Al1 Au2 Ba1(1 0 0) [Pnma, #62], terminated by Al over Ba
functional: r²SCAN
surface energy: 1.0 J/m²

Sc2V3O8 [P-1], (01-1) surface, ending in O over O and ScV
functional: r2SCAN+U
filled surface states above valence top: 0.47 eV
tensile surface stress averaged over directions: 1.8 N/m

hexagonal GeO2, Hf incorporated on the Ge sublattice
functional: HSE
net spin moment (charge +1): 1 μB
net spin moment (charge 0): 0 μB

B12 Mg1 Si2 [Pnma, #62], interstitial H
functional: HSE
transition level above valence band (+1/-1): 1.81 eV
transition level below conduction band (+1/-1): 0.83 eV